Simulation summary

Q: What does CCSD(T)//ωB97X-D3(BJ) give for the gas-phase dissociation InMe(OiPr) → In(OiPr) + CH3 (remark: not checked against measurements)?
A: The bond dissociation energy D_0 is 0.59 eV.